single adatom of Cu on Ru(0001) with one quarter of its top-layer sites taken by Mg by r2SCAN+rVV10 (remark: this method missed its lab check on metal adatoms; the slab's magnetism may be an artefact; the added element's arrangement is assumed) -> Ead, free-atom reference (negative for exothermic adsorption) -3.778 eV
a single Ti adatom on Cu(100) by DFT (PBEsol) (remark: the same calculation in r2SCAN+rVV10 missed its lab check on metal adatoms) -> Ead, free-atom reference (negative for exothermic adsorption) -4.133 eV
a single W adatom on W(110) with Pb in a quarter of its top layer by RPBE (remark: the same calculation in r2SCAN+rVV10 missed its lab check on metal adatoms; the adatom is metastable, as it's lower once it enters or rearranges the surface; the added element's arrangement is assumed) -> Ead, free-atom reference (negative for exothermic adsorption) -5.519 eV
a single Cu adatom on one layer of pseudomorphic Ru on Mo(110) by r2SCAN+rVV10 (remark: this method missed its lab check on metal adatoms; the added element's arrangement is assumed) -> Ead, free-atom reference (negative for exothermic adsorption) -3.654 eV